| compound | symmetry | case | functional | remark | result |
|---|---|---|---|---|---|
| CdO | Pm-3m, #221 | - | DFT-HSE06 | doubtful: it includes the strain energy of another functional's geometry | energy relative to wurtzite 436.1 meV atom⁻¹ |
| Na2PdH4 | I4/mmm | - | RPA@r2SCAN | - | formation energy -0.28 eV per atom |
| Ru<sub>3</sub>As<sub>7</sub>P<sub>5</sub> | P1, #1 | +3% strain applied along the [010] axis | PET-MAD-S 1.6 (machine-learned potential) | - | volume 18.0 Å^3/atom |
| PbSn<sub>7</sub>Ir<sub>4</sub> | P-43m, #215 | - | DFT-HSE06 | - | Voigt–Reuss–Hill shear modulus 40.27 GPa; Hill-averaged Young's modulus 109.4 GPa; highest zone-center phonon frequency of the computed cell 180.8 cm^-1; alloy formation enthalpy from the Fm-3m parent compounds IrSn<sub>2</sub> and IrPb<sub>2</sub> 6.633 meV atom⁻¹; Poisson's ratio from the Hill-averaged bulk and shear moduli 0.358; longitudinal acoustic velocity (polycrystalline average) 3.975 km/s |
| tetragonal Na2MnSnS4 | #82 | - | DFT-PBEsol | - | formation energy -0.76 eV per atom |
| MgCu2HfTe4 | I-42m | - | r2SCAN+D3(BJ) | doubtful | one-third of the trace of the high-frequency dielectric tensor 8.745; zero-frequency electronic refractive index (directional average) 2.957 |
| PdCeP | P6<sub>3</sub>/mmc, #194 | - | DFT-r2SCAN | - | N(E) within ~0.2 eV of E<sub>F</sub> 0.890 states/eV per atom; spin polarisation of the electronic states near the Fermi level 85.19 %; largest atomic spin magnetic moment 0.933 μB |
| InAuZr | F-43m, #216 | (111) in-plane biaxial strain of -2.25%, no out-of-plane cell relaxation | vdW-DF3-opt2 | - | elastic strain energy 20.63 meV atom⁻¹; avg. in-plane stress (+ = tension) -6.781 GPa |